Crystal	Symmetry	System	Functional	Remark	Result
HfZr2Ti2N5	I4/mmm	+1.2% biaxial strain in the (110) plane	GGA-PBE	-	near-Fermi-level density of states (DOS, window half-width ≈ 0.2 eV) 0.420 states/eV per atom; E(ε) − E(0) 5.475 meV/atom; average in-plane normal stress (+ tensile, − compressive) 6.617 GPa
AlAg2Zn2As	No. 99	-	GGA-PBE	-	near-Fermi-level density of states (DOS, window half-width ≈ 0.2 eV) 0.257 states/eV per atom
PbTiO2Te	I4mm	at 20 GPa	GGA-PBE	-	near-Fermi-level density of states (DOS, window half-width ≈ 0.2 eV) 0.282 states/eV per atom
Co2MoTa	No. 65	-	AM05	-	near-Fermi-level density of states (DOS, window half-width ≈ 0.2 eV) 0.933 states/eV per atom; average Fermi velocity 3.943 10⁵ m/s
MoVS2Se2	No. 187	under 4.5 GPa pressure	GGA-PBE	-	near-Fermi-level density of states (DOS, window half-width ≈ 0.2 eV) 0.294 states/eV per atom; spin polarisation near the Fermi level -10.39 %; maximum local spin moment 0.675 μ_B
Se	No. 12	under 0.5 GPa pressure	PBE+D3	doubtful	near-Fermi-level density of states (DOS, window half-width ≈ 0.2 eV) 0.256 states/eV per atom
Cr2WTiC2	No. 99	-	GGA-PBE	-	near-Fermi-level density of states (DOS, window half-width ≈ 0.2 eV) 0.600 states/eV per atom
Sc2GaAl	Cmmm	on the lattice of Ti2GaAl	r2SCAN meta-GGA	-	near-Fermi-level density of states (DOS, window half-width ≈ 0.2 eV) 0.712 states/eV per atom; average Fermi velocity 3.550 10⁵ m/s